DFT results

- monoclinic SnMg₂S₃O (Cm), +1.8% shear, axes [001] and [010]: PET-OMAD-S (machine-learned potential) energy relative to the unstrained cell 0.384 meV/atom, shear stress 0.319 GPa
- rhombohedral GeSi₃C₃Sn (R3m): PET-OMAD-S (machine-learned potential) elastic constant C44 78.23 GPa, Poisson's ratio (Hill average) 0.261, Vickers hardness (empirical estimate) 11.88 GPa, longitudinal speed of sound in a polycrystal 7.240 km/s, transverse speed of sound in a polycrystal 4.116 km/s, elastic Debye temperature 566.1 K
- tetragonal Ag₂LaGeSi (I4mm), +2.4% equibiaxial strain in (001): HSE06 density of states within about 0.2 eV of the Fermi level 0.234 states/eV per atom, energy relative to the unstrained cell 11.00 meV/atom, mean in-plane stress, positive in tension 3.034 GPa
- tetragonal AlB₂P₂As (I4̄m2), -1% equibiaxial strain in (001): GW (G₀W₀@r2SCAN) calculated band gap 1.26 eV
- CaVO2 (R-3m): PBEsol (remark: not the ground state) density of states within about 0.2 eV of the Fermi level 0.793 states/eV per atom, mean Fermi velocity 1.263 10⁵ m/s, spin polarisation near the Fermi level 77.82 %, largest spin moment on one atom 2.040 μB
- monoclinic Na₂KPOS₃ (Cm), under an applied pressure of 0.5 GPa: PBEsol (remark: without LO-TO splitting) highest zone-center phonon 1001 cm-1
- AgHg2ScSe4 (I-42m): PBEsol elastic Debye temperature 137.9 K
- rhombohedral zirconium nitride Zr₂N (R3̄m): WC density of states within about 0.2 eV of the Fermi level 0.713 states/eV per atom, mean Fermi velocity 3.854 10⁵ m/s